Calculated properties

[r2SCAN+rVV10] RbKZrO3 [C2/m], (10-1) surface: barrier to splitting gaseous H2O in the try's functional = 0.00 eV, barrier to splitting adsorbed H2O in the try's functional = 0.52 eV, transition-state energy for splitting H2O in the try's functional = -0.57 eV, adsorption energy of whole H2O in the try's functional = -1.08 eV